A Sn–Mg defect pair (SnHf–MgHf) in monoclinic hafnia (in the q = -2 charge state) was studied in r²SCAN, where its average Bader charge of 2 O atoms 3.5 Å from the defect center equals -1.31 e, its Bader partial charge q on one hafnium atom lying 3.9 Å from the defect center equals 2.63 e and its Bader partial charge q on one hafnium atom lying 4.0 Å from the defect center equals 2.63 e. An O vacancy holding one H (charge 0; as H on metal; the missing O was bonded to 2 Ga and 2 Zn; nearest metals Zn at 1.7 Å, Zn at 2.0 Å, Ga at 2.2 Å, Ga at 2.4 Å and Zn at 3.4 Å) in InGaZnO4 with an amorphous structure was studied in r²SCAN (remark: not checked against measurements; a learned potential made the glass; this form is never the stable one in HSE06), where its standard deviation of the full EPR spectrum due to In, Ga and H hyperfine splittings equals 139.8 mT, its overall ESR hyperfine broadening from In, Ga and H nuclei (standard deviation σ, single dominant nucleus excluded) equals 27.5 mT and its unpaired-spin participation ratio relative to the cell size (about 170 atoms) equals 0.053. The etch step H(g) → H (on the site's neighbour Ge), with the surface's Ge-Ge parted (the first reaction of H• near the Ge-Ge back bond of (*Ge)2GeF2; once the site has reacted with 1 F2) on Ge(111), with one F on each top Ge atom (1.25 nm² cell) was studied in HSE06-D3(BJ)//r²SCAN+rVV10 (remark: not checked against measurements; an adsorbed atom starts beneath the surface), where its energy of reaction (infinitely separated reactants to product) equals -1.09 eV. Randomly placed Ti atoms on Cu sites in Cu (Fm-3m) (2.9 per 100 lattice sites) was studied in LDA on PBEsol geometries, where its density of states at the Fermi level equals 0.37 states/(eV atom). An In atom (neighbours O at 2.01, 2.05, 2.09, 2.18 and 2.37 Å; nearest metal Ga at 3.20 Å; 2.63 Å from the defect) at interstitial H (charge +1; as a hydroxyl; nearest metals Ga at 2.4 Å, Zn at 2.5 Å, In at 2.6 Å, In at 2.8 Å and Zn at 3.4 Å) in amorphous In-Ga-Zn-O (In:Ga:Zn = 1:4:1) was studied in HSE06 on r²SCAN geometries (remark: such values missed their lab check, which had only other elements; a learned potential made the glass; the sign means little, as η is near 1), where its indium-115 quadrupolar coupling C_Q equals -212 MHz and its quadrupolar asymmetry equals 0.99. Within r²SCAN+rVV10, the reaction GaI2* + F* + SiI4(g) → GaI3* + SiFI3(g) at the added Ga atom (originally bonded to 6 F) on (01-12) GaF3 with one additional GaF3 unit (2.01 nm² surface cell) (remark: not checked against measurements; a state may be metastable) is found to have a ΔE_rxn for the ligand-uptake step of -0.53 eV. A Co substitutional on La (CoLa) in hexagonal lanthana (charge -1, spin 3/2, about C3v symmetry, nucleus: Co with 4 O at 2.00 to 2.08 Å, part of the defect and with the most spin) was studied in DD-PBE0 on HSE06 geometries (remark: not checked against measurements), where its e²Qq/h (⁵⁹Co) equals -92.1 MHz. Within r²SCAN, a Ga atom (bonded to 5 O at 1.88 to 2.06 Å) in a-InGaO (In:Ga = 1:5) (sample 4, generated by quenching, no defect introduced) (remark: such values missed their lab check; a learned potential made the glass; the sign means little, as η is near 1) is found to have a ⁷¹Ga C_Q of -9.0 MHz and a quadrupolar asymmetry of 0.99. Within PBEsol on r²SCAN+rVV10 geometries, a (001)-cut slab of θ-Al2O3 (C2/m) with 4 cationic layers and vacuum on both sides (hkl relative to a 11.8 Å × 2.9 Å × 5.6 Å cell, unpassivated) (remark: not checked against measurements; it may have no barrier to the lower form; only metastable) is found to have an absolute vacuum-level difference between the two surfaces of 2.22 eV. A Zn atom (bonded to 4 O; 3.58 Å from the defect) at interstitial H (charge -1; as a hydroxyl; nearest metals Zn at 2.6 Å, Ga at 2.6 Å, Zn at 2.7 Å, Zn at 2.8 Å and Ga at 2.9 Å) in amorphous Ga-Zn oxide (Ga:Zn = 1:1) was studied in LAK on r²SCAN geometries (remark: such values missed their lab check; a learned potential made the glass; metals trap two of the electrons), where its ⁶⁷Zn C_Q equals 24.6 MHz. SiF2* scission to SiF* + F* on Si-terminated ZrSi2 (021) (axis convention c < a < b) was studied in harmonic transition-state theory on r²SCAN+rVV10//rev-vdW-DF2 (remark: the same calculation in rev-vdW-DF2 missed its lab check on barriers; the barrier may be too low, as DFT didn't follow the whole path), where its log10(k_f/s⁻¹) at 200 °C equals 4.4, its log10(k_f/s⁻¹) at 300 °C equals 5.8, its log10(k_f/s⁻¹) at 400 °C equals 6.8, its log₁₀(k_−1/s⁻¹), reverse step, per site with θ = 1 for each reacting adsorbate, T = 300 °C equals 3.8 and its log10 of the probability of reaction per surface impingement from the gas at 300 °C equals 0.0. Within HSE06-D3(BJ)//r²SCAN+rVV10, the reaction O-Zr(NMe2)3* + NH2 → O-Zr(NMe2)2(NMeCH2)* + NH3 (hydrogen abstraction by a radical; following O-H* + Zr(NMe2)4 → O-Zr(NMe2)3* + HNMe2; the grafted Zr is bonded to one O and one OH of the surface) on SiO2(101) surface (α-cristobalite) bearing 4.9 OH/nm² as single silanols (1.63 nm² surface cell) (remark: not checked against measurements; the starting surface has a lower form) is found to have an energy of adsorption before reaction, with negative values for bound states of -0.08 eV, an energy of reaction between isolated reactants and isolated products of -0.99 eV, an E(adsorbed products) − E(separated reactants), before desorption of -1.14 eV and a desorption energy of the gaseous product of 0.14 eV. Within HSE06 ΔSCF, an O atom (bonded to 2 Ga at 1.81 to 1.82 Å with an angle of 110°; 3.7 Å from the defect's centre; 4.4 Å into the amorphous InGaZnO4 from the interface) at a Ga vacancy with added 2 H (charge -1; 4.0 Å into the amorphous InGaZnO4 from the interface) in a stack of bilayer of a-HfO2 on top of a-InGaZnO4 (remark: atoms' shifts narrowly missed their lab check; one small model of the interface; includes a wider rearrangement of the stack; the passivant doesn't stay bonded at the defect) is found to have a XPS binding-energy shift of O 1s from the same atom's defect-free value of -0.74 eV. Pca2₁ HfO2 with 6.25% Sc on cation sites, compensated by vacancies on 1.56% of O sites ((001) layer, +2% biaxial strain, one quasi-random Hf30Sc2O63 structure, lowest polarization-inversion path found with no constraint on the path, 32 formula units) was studied in r²SCAN+rVV10 (remark: not checked against measurements; the path passes a structure below both polar states), where its ΔE_sw (switching barrier) equals 15.3 meV per formula unit. Within GGA-PBEsol, a single Ti adatom on monolayer WSe2 under 1.5% of biaxial tension (remark: the same calculation in r2SCAN+rVV10 missed its lab check on metal adatoms; a closer site of lower spin may have been missed) is found to have an adatom adsorption energy E_ads (gas-phase atom as zero, negative if bound) of -2.158 eV. Ni_Ti in TiSi2(131) (C54 phase, Si/Ti termination, site depth 0.6 Å) (indices refer to a cell with a < b < c) was studied in rev-vdW-DF2 (remark: this method missed its lab check on pure metals), where its substitution energy E_sub (Ni from FM bulk Ni, Ti to bulk Ti) equals 0.88 eV and its energy of segregation from the corresponding site 4.6 Å deep to this site (negative if favorable) equals -0.89 eV. Within DD-PBE0 on HSE06 geometries, a W–F defect pair (WHf–FO) in ordered Hf0.5Zr0.5O2 (#7) (polar orthorhombic phase, Hf and Zr in alternate (001) planes, charge +1, spin 1, on the O site with 2 Hf and 1 Zr at a mean 2.11 Å, about C1 symmetry, nucleus: F with 1 W at 2.14 Å, 1 Hf at 2.29 Å and 1 Zr at 2.31 Å, part of the defect, 2.14 Å from the atom with the most spin) is found to have an isotropic ¹⁹F hyperfine coupling constant of 9.94 MHz, an anisotropic hf coupling A_aniso of ¹⁹F (A∥ = A_iso + 2A_aniso) of -11.6 MHz and a spin density integrated over the atom's Voronoi cell of 0.057 electrons. Within r²SCAN+rVV10, (001)-oriented polar orthorhombic Hf0.5Zr0.5O2 (space group Pca2_1) between short-circuited (110)-oriented tantalum electrodes (8 cation planes thick, ordered alloy, bcc Ta strained to fit the film, abrupt single-domain model, polarization counted from cubic fluorite, polarized from bottom to top, with one O moved from the film's outermost layer into the electrode at the top interface, one per 79 Å², neutral cell, planes counted from the interface that the polarization points away from) (remark: not checked against measurements) is found to have a layer-resolved defect-induced band shift vs. E_F (cation layer 7) of -0.09 eV and a layer-resolved defect-induced band shift vs. E_F (cation layer 8) of 0.07 eV. Within LAK on r²SCAN geometries, a Zn atom (bonded to 3 O and 1 H; to 4 O without the defect; 1.71 Å from the defect) (the higher in coupling of 2 such) at an O vacancy holding two H (charge 0; as two H on metals; the missing O was bonded to 1 Ga and 3 Zn; nearest metals Ga at 1.8 Å, Zn at 2.0 Å, Zn at 2.7 Å, Zn at 2.8 Å and Zn at 3.1 Å) in a-GaZnO (Ga:Zn = 1:5) (remark: such values missed their lab check; a learned potential made the glass) is found to have a ⁶⁷Zn C_Q of 10.0 MHz. Within r²SCAN, niobium at the coincidence-lattice interface of copper (111) with the titanium-terminated (111) face of TiN (one solute per 0.66 nm² of interface, lattice-matched at 4:3 surface cells with a 30° twist, mismatch strain of -2.4% and -2.4% taken up by TiN) (remark: this method missed its lab check; an idealized interface, with no sites tried inside the TiN; the conductor would break within itself first) is found to have a change in Griffith work of interfacial separation per solute atom (Rice-Wang, negative if embrittling), solute on the TiN fracture surface of 0.72 eV and a change in work of separation per unit area, solute on the TiN fracture surface of 0.17 J m-2. A surface Ga atom (bonded to 3 N, and to Cl of the adsorbate; 1.6 Å below the adsorbate-free surface's top heavy atom) beside reacted SiMe3Cl (split into C3H9FSi (with F from the slab, with no bond to the surface) and Cl (on Ga)) on GaN(10-10), with one F on each top Ga and one H on each top N (coverage 1.01 per nm²) was studied in r²SCAN ΔSCF on r²SCAN+rVV10 geometries (remark: its lab check passed, but had no case like this; other products may be lower), where its Ga 2p3/2 relative binding energy (substrate line set to zero) equals 0.34 eV, its Ga 2p3/2 core-level shift excluding final-state screening, relative to the same line of the substrate equals 0.06 eV and its final-state relaxation term in BE(Ga 2p3/2) − BE(substrate Ga 2p3/2) equals 0.28 eV. Within binary-encounter-Bethe (BEB) theory on G0W0 levels//ωB97X-D3(BJ), gaseous CFClBr2 (name: dibromochlorofluoromethane) (remark: not checked against measurements) is found to have an electron-impact total ionization cross section (TICS) at 12 eV of 0.308 Å², an electron-impact total ionization cross section (TICS) at 15 eV of 2.16 Å², an electron-impact total ionization cross section (TICS) at 20 eV of 5.32 Å², an electron-impact total ionization cross section (TICS) at 30 eV of 9.69 Å², an electron-impact total ionization cross section (TICS) at 50 eV of 13.2 Å² and an electron-impact total ionization cross section (TICS) at 70 eV of 13.9 Å². Within HSE06, Ca on Ga's site next to Li on Ga's site in β-Ga2O3 (C2/m) (charge -2, spin 1/2, on the Ga site with 4 O at a mean 1.84 Å and the Ga site with 6 O at a mean 2.00 Å, about C1 symmetry, nucleus: Ga with 4 O at 1.78 to 1.89 Å, 3.01 Å from the atom with the most spin) (remark: the isotropic part lacks core polarization) is found to have an A_iso(⁶⁹Ga) of -7.42 MHz and an anisotropic part (A∥ − a_iso)/2 of the ⁶⁹Ga hyperfine interaction of 0.55 MHz. An In atom (bonded to 6 O; 3.94 Å from the defect) at an O vacancy (charge +2; the missing O was bonded to 1 In and 2 Ga; nearest metals In at 2.2 Å, Ga at 2.4 Å, Ga at 3.2 Å, In at 3.7 Å and Ga at 3.8 Å) in amorphous In-Ga-Zn-O (In:Ga:Zn = 3:2:1) was studied in r²SCAN (remark: such values missed their lab check, which had only other elements; a learned potential made the glass), where its indium-115 quadrupolar coupling C_Q equals -149 MHz and its quadrupolar asymmetry equals 0.80. The recoil ejection of Ge from the surface of pristine rutile GeO2(110) (Ge atom 1.48 Å below the topmost atom, with 5 Ge-O bonds to the surface, recoil along the outward surface normal, 1.07 nm² cell, 0 K) was studied in RPBE on r²SCAN geometries (remark: not checked against measurements), where its single-point removal energy of neutral Ge with no geometry optimization equals 12.63 eV. Within RPBE//r²SCAN+rVV10, the reaction Cl(g) → Cl(surface) on initially unpassivated iridium (100) surface with chlorine adsorbed to an areal density of 20.4 atoms/nm² (1.18 nm² surface cell) (remark: r2SCAN+rVV10 missed its lab check; a rebuilt layer, which a real surface needn't reach; r2SCAN+rVV10's magnetism here may be an artefact) is found to have a mean ΔE_rxn from zero up to this coverage of -1.93 eV. the reaction SiH3CH3* → CH3* + SiH3* on Co/Si-terminated CoSi(100) precovered with 0.6 iPr-dad per nm² (1.56 nm² cell, iPr-dad: 1,4-diisopropyl-1,4-diazabutadiene) was studied in harmonic transition-state theory on rev-vdW-DF2 (remark: this method missed its lab check on clean surfaces' barriers; the barrier may be too high, as the path starts above the reactants' lowest state), where its log₁₀(k_−1/s⁻¹), reverse step, per site with θ = 1 for each reacting adsorbate, T = 300 °C equals 0.5 and its log10 of the reactive sticking coefficient at 300 °C, neglecting site blocking by the layer equals -3.8. Within harmonic transition-state theory on RPBE//rev-vdW-DF2, the reaction CH3OH* → CH2OH* + H* on Rh(111) precovered with 11.9 F per nm² (1.01 nm² cell) (remark: the barrier may be too high, as the path starts above the reactants' lowest state; only an estimate, as no saddle converged) is found to have a log10(k_f/s⁻¹) at 200 °C of -6.9, a log10(k_f/s⁻¹) at 300 °C of -3.6 and a log10(k_f/s⁻¹) at 400 °C of -1.3. A Li–Pt defect pair (Li_i–Pt_Si) in Si (silicon) (charge -1, spin 1, about Cs symmetry, nucleus: Si with 4 Si at 2.36 Å, 5.96 Å from the atom with the most spin, mean of 4 alike) was studied in PBEsol on HSE06 geometries (remark: the ground state is unsure; sensitive to the k-mesh), where its spin density integrated over the atom's Voronoi cell equals 0.026 electrons. substitutional In on an Hf site near the amorphous HfO2/amorphous In3GaZn2O8 interface (1.2 Å from interface 2 in a-HfO2, coordinated by 6 O) was studied in HSE06 (remark: one site in one model; a metastable level; involves a charge at which the stack's own anions bond to each other; this method missed its lab check), where its E_t − E_v (+1/0), a-In3GaZn2O8 equals 1.57 eV, its (+1/0) charge transition level below the CBM of amorphous In3GaZn2O8 equals 0.69 eV, its E_t − E_v (+1/0), a-HfO2 equals 1.52 eV and its (+1/0) charge transition level below the CBM of amorphous HfO2 equals 4.03 eV. An Al atom (in C2H6Al; bonded to 2 C, and to Al of the surface) of the adsorbed product of the step AlMe3 → AlMe2* + Me* on bare Al(111) slab (adsorbate coverage of 0.91 per nm²) was studied in RPBE ΔSCF on r²SCAN+rVV10 geometries (remark: not checked against measurements; the product may have lower forms), where its core-level Al 2p3/2 binding-energy shift (relative to Al bonded to 3 C in gaseous AlMe3, after adding the adsorbate-free surface's work function) equals -2.77 eV. Within rev-vdW-DF2//r²SCAN+rVV10, ZrCl4 adsorbed on tetragonal SrTiO3(001) with a hydroxylated SrO termination carrying 3.3 OH shared between two Sr atoms and 3.3 lattice OH per square nanometre (0.83 intact molecules per nm²) (remark: not checked against measurements; the real surface's reconstruction is left out; the surface is metastable, as it has a lower form; a bond of the surface opens) is found to have an E_ads (negative for stable adsorption) of -3.56 eV.